First-principles data

amorphous InGaZnO4 (cooled at 3 K/ps), In atom (bonded to 5 O; 2.57 Å from the defect) at an O vacancy holding two H (charge +2; as one H on metal and a hydroxyl; the missing O was bonded to 3 In and 1 Zn; nearest metals In at 2.1 Å, In at 2.1 Å, In at 2.6 Å, Zn at 2.7 Å and Ga at 3.2 Å) / DFT-r2SCAN (remark: such values missed their lab check, which had only other elements; a learned potential made the glass) / QCC C_Q for In-115: 198 MHz / asymmetry ηQ of the quadrupole coupling tensor: 0.28